- BeTiCTe [R3m], (11-20) surface, 8.4 Å film: GGA-PBE (remark: doubtful: the cells may differ in a second way, such as a distortion that only some of them made, so their differences needn't come from the stated change) theoretical band gap 0.00 eV
- tetragonal ordered Si₂.₅Ge₀.₅C₂ [I-4m2], P at the C position (P(C)) (site 1 of 2), 25% P: GGA-PBEsol density of states within about 0.4 eV of the Fermi level 0.117 states/eV per atom
- cubic ordered Sn₀.₂₅Si₀.₇₅C [P-43m], Al at the Sn position (Al(Sn)), 1 in 4: revPBE substitution energy -1.06 eV
- Mg2ZnO3 [P-3m1], neutral Zn vacancy, 24-atom cell: r2SCAN+D3(BJ)-ATM net spin moment of the cell 2 μB, largest spin moment on one atom 0.232 μB